Computed values

| Formula | Case | Functional | Remark | ¹⁷O NMR quadrupolar coupling parameter C_Q [MHz] |
|---|---|---|---|---|
| amorphous InGaZnO4 (cooled at 3 K/ps) | O atom (bonded to 1 Ga and 2 Zn; 3.01 Å from the defect) at interstitial H (charge -1; as a hydroxyl; nearest metals Zn at 2.5 Å, Ga at 2.7 Å, Ga at 2.8 Å, Zn at 2.8 Å and In at 2.9 Å) | LAK on r2SCAN geometries | such values missed their lab check; a learned potential made the glass; metals trap two of the electrons, and in HSE06 such forms are almost never as stable as charge +1 | 5.08 |